DFT results

* orthorhombic CaCuO2 (space group Cmcm), (001) slab, film thickness 7.7 Å: r2SCAN meta-GGA mean distance to the nearest neighbour 1.980 Å, distance between the film's outermost nuclei 5.891 Å, shortest distance between two atoms 1.853 Å
* orthorhombic OsSi2 (space group Cmce), (001) slab, film thickness 10.3 Å: DFT (PBEsol) work function 5.00 eV
* wurtsalt ZnZrN2 (space group P3m1), (11-20) surface, 4.9 Å film: HSE06 hybrid DFT surface energy 1.64 J/m2
* V2ReMoS8 (space group Pmm2), neutral S vacancy (next to 2 Re and 1 V), 24-atom cell, from the pure elements: mBEEF (remark: doubtful: it includes the strain energy of another functional's geometry) defect formation energy 2.61 eV
* tetragonal Cu2Sn (space group P4/nmm), point defect In_{Sn}, substituted fraction x = 1/8: HSE06 hybrid DFT density of states within about 0.4 eV of the Fermi level 0.257 states/eV per atom
* Zr2NiP2 (space group P63/mmc), (11-20) surface, 3.7 Å film: HSE06 hybrid DFT calculated band gap 0.00 eV
* tetragonal TiRh5As (space group P4/mmm), point defect Rh_{Ti}×, 28 atoms/cell: DFT (PBEsol) density of states within about 0.4 eV of the Fermi level 0.868 states/eV per atom
* rhombohedral BaMg2Au (space group R3m), point defect Pd_{Au}, substituted fraction x = 1/8: TM density of states within about 0.4 eV of the Fermi level 0.711 states/eV per atom
* trigonal LiLuSTe (space group P3m1), (11-20) slab, film thickness 10.2 Å: DFT (PBEsol) surface energy 0.63 J/m2
* Mg4IrPtAl2 (space group P-6m2), Pd substituting for Pt, 1 in 4: r2SCAN meta-GGA lattice constant a 4.347 Å, lattice constant c 8.598 Å, mean distance from the doped site to its 11 nearest neighbours 2.800 Å, change in volume per atom 0.202 %
* orthorhombic PtZn3 (space group Pmmn), (100) slab, film thickness 4.4 Å: r2SCAN meta-GGA mean distance to the nearest neighbour 2.562 Å, distance between the film's outermost nuclei 2.462 Å, shortest distance between two atoms 2.528 Å
* monoclinic CoNi2Si6 (space group C2/m), (100) slab, film thickness 3.8 Å: r2SCAN meta-GGA surface energy 1.59 J/m2
* monoclinic ordered CdSe0.25Te0.75 (space group Pm), point defect Cd_{Te}× (site 4 of 6), 32-atom cell, μ_i = μ_i(pure element): DFT (PBEsol) defect formation energy 2.59 eV
* rhombohedral AcFePb2O6 (space group R3), point defect Bi_{Pb} (site 2 of 2), substituted fraction x = 1/6: LAK net spin moment of the cell 14 μB, largest spin moment on one atom 4.110 μB
* NaCaCoH6 (space group F-43m), (110) surface, 4.9 Å film: HSE06 hybrid DFT calculated smallest direct gap 4.853 eV
* rhombohedral BaRh2Zn (space group R3m): HSE06 hybrid DFT density of states within about 0.4 eV of the Fermi level 0.483 states/eV per atom
* trigonal PtPbAsO6 (space group P312): r2SCAN meta-GGA lattice constant a 5.095 Å, lattice constant c 5.042 Å
* tetragonal ordered Al0.5In0.5N (space group P4/mmm): HSE06 hybrid DFT bulk modulus 227 GPa
* Hf4NbN5 (space group I4/m), (001) surface, 9.0 Å film: r2SCAN meta-GGA mean distance to the nearest neighbour 2.207 Å, distance between the film's outermost nuclei 7.261 Å, shortest distance between two atoms 2.169 Å
* CaZr5N6, (010) film, about 15 Å thick ({110} on the underlying cubic axes), with O for the outermost N: HSE06 hybrid DFT work function 2.90 eV
* cubic Nb3Cu (space group Pm-3n): HSEsol calculated band gap 0.00 eV
* TiAl2Cu2 (space group R-3m): r2SCAN meta-GGA (remark: doubtful: it includes the strain energy of another functional's geometry) energy of formation -0.20 eV/atom
* Ta2WCo12 (space group I4/m): EAM (force field) elastic constant C44 115.9 GPa, highest zone-centre vibration of the computed cell 280.4 cm⁻¹, Poisson's ratio (Hill average) 0.387, longitudinal speed of sound in a polycrystal 4.833 km/s, transverse speed of sound in a polycrystal 2.076 km/s, elastic Debye temperature 304.0 K
* trigonal Nb3V2C2N3 (space group P3m1), point defect Ta_{Nb} (site 1 of 3), substituted fraction x = 1/12: PET-OMAD-S (machine-learned potential) substitution energy -0.02 eV